First-principles data

LDA predicts that Cu3Ga in Fm-3m has a lowest optical phonon at the zone centre (negative if imaginary) of 161.9 cm⁻¹.

r2SCAN+SOC predicts that Ag5Ni in Cmmm has a calculated band gap of 0.0 eV.

PBEsol predicts that Ce3CrN in Pm-3m has a magnetic moment of 0.4 μB per atom.

PBEsol predicts that Ag2GeMgS2Te2 in Fmm2 has an elastic Debye temperature of 191.6 K.